Calculated properties

With ωB97M-V//ωB97X-D3(BJ), we obtain for the gas-phase dissociative ionization e⁻ + GeF4(NHMe2) → GeF4⁺ + HNMe2 + 2 e⁻ (remark: not checked against measurements) a thermochemical threshold at 0 K of 15.68 eV.